Simulation summary

When a complex of a B substitutional on Si and a C-on-Si antisite in 4H-SiC (4H polytype, charge 0, C1 symmetry, local vibrational mode: the highest of 5 found about its light atoms, mostly of atoms other than the defect's C and B, in a phonon gap) is calculated with HSE06 at r²SCAN's lattice (remark: its lab check passed, but had no case like this; further local modes may be missing), the harmonic wavenumber is 730 cm⁻¹.
When a C atom (in CH3; bonded to 3 H, and to Zn of the surface) of the adsorbed product of the step GaMe3 → GaMe2* + Me* on clean wz-ZnO(10-10) surface (coverage 0.75 per nm²) is calculated with HSE06 ΔSCF on r²SCAN+rVV10 geometries (remark: its lab check passed, but had no case like this; the product may have lower forms), the C 1s BE (vs. E_vac of the adsorbate-free surface, one-point calibration to experiment) is 287.67 eV.
When a Zn atom (bonded to 4 O; 3.59 Å from the defect) at interstitial H (charge +1; as a hydroxyl; nearest metals Zn at 2.4 Å, Zn at 2.6 Å, In at 2.7 Å, In at 2.9 Å and In at 2.9 Å) in amorphous oxide of In and Zn in the atomic ratio 2:1 is calculated with HSE06 on r²SCAN geometries (remark: such values missed their lab check; a learned potential made the glass), the nuclear quadrupole coupling constant C_Q of ⁶⁷Zn is 18.1 MHz.
We ran HSE06 ΔSCF on r²SCAN geometries on the nearest metal to an H on metal at an O vacancy holding two H (charge 0) in InGaZnO4 in a low-density amorphous state at 4.75 g/cm³ (remark: not checked against measurements; a learned potential made the glass; some sites include a lasting rearrangement of the glass) and found that its Eb(In 3d, highest of 6 In sites) − Eb(In 3d, defect-free film mean) is 0.31 eV, its site-to-site variation (1σ) in the In 3d core-level shift across the 6 sites where the atom in question is In is 0.18 eV, its site-averaged Zn 2p CLS (6 Zn sites, site BE minus mean Zn BE in the defect-free film) is 0.07 eV, its Zn 2p BE shift vs. the defect-free film's Zn mean (lowest of 6 Zn sites) is -0.54 eV, its Eb(Zn 2p, highest of 6 Zn sites) − Eb(Zn 2p, defect-free film mean) is 0.43 eV and its site-to-site variation (1σ) in the Zn 2p core-level shift across the 6 sites where the atom in question is Zn is 0.37 eV.